DFT results

4H-carborundum (space group No. 186), complex of a germanium-on-silicon substitution and hydrogen in an interstitial position, Si site with quasi-cubic stacking, spin magnetic moments of 0 μB in the +1 charge state and 1 μB in the 0 charge state, with the +1 state in a metastable atomic configuration; HISS (remark: one charge is never the lowest (negative U); one vibration describes it poorly; from an extrapolated curve; such barriers missed their lab check, and real ones can be far lower); classical activation energy for electron capture at charge +1, from the CC diagram 0.21 eV; ΔEb for e⁻ capture (Marcus), initial charge state +1 0.21 eV; nonradiative hole capture barrier in the Marcus approximation, charge state 0 before capture 0.02 eV
α-Al2O3 (space group R-3c), C on O's site, net spin 1 μB at charge +5 and 0 μB at charge +4, in a metastable form at charge +4; HSE06 (remark: it has rearranged away from the named sites; one charge is never the lowest (negative U); the same atoms are lower as another defect; an unsure charge correction; such barriers missed their lab check, and real ones can be far lower); classical activation energy for hole capture at charge +4, from the CC diagram 0.28 eV; nonradiative hole capture barrier in the Marcus approximation, charge state +4 before capture 0.27 eV
alpha-quartz silicon(IV) oxide (space group No. 154), complex of a carbon-on-oxygen substitution and lithium in an interstitial position, N↑ − N↓ equivalent to 1 μB at q = 0 and 0 μB at q = -1; HSE06 (remark: from an extrapolated curve; such barriers missed their lab check, and real ones can be far lower); classical activation energy for hole capture at charge -1, from the CC diagram 2.25 eV
anatase TiO2 (space group I41/amd), Sc on Ti's site, net spin 0 μB at charge +1 and 1 μB at charge 0; r²SCAN (remark: the same atoms are lower as another defect; the spin is unsure; may be a broken-symmetry spin state; the carrier changes its orbital on the way; the host also self-traps holes; from an extrapolated curve; such barriers missed their lab check, and real ones can be far lower); classical activation energy for hole capture at charge 0, from the CC diagram 0.19 eV; nonradiative hole capture barrier in the Marcus approximation, charge state 0 before capture 0.20 eV